When amorphous silicon-carbon-oxygen-hydrogen (11 at.% Si, 59 at.% C, 10 at.% O and 20 at.% H, density 2.711 g/cm³) is calculated with r²SCAN+rVV10 (remark: a learned potential made the glass; the glass is under strong stress; this method failed its lab check; its conductivities tend to be low), the Allen-Feldman thermal conductivity at 300 K is 1.31 W/mK and the heat diffusivity at 300 K is 0.629 mm²/s.